* tetragonal RbCl2F(110) surface in P4/mmm, no. 123, 11.2 Å slab: DFT (PBEsol) computed band gap 2.29 eV
* orthorhombic BaAuIn2Si in Fmm2, no. 42: WC computed band gap 0.00 eV
* tetragonal Ba2CrO3F(100) surface in P4/nmm, no. 129, 7.9 Å slab: PBEsol+DMFT computed band gap 1.99 eV
* CsTl2NbTe4 in I-42m: HSE06 hybrid DFT computed band gap 2.29 eV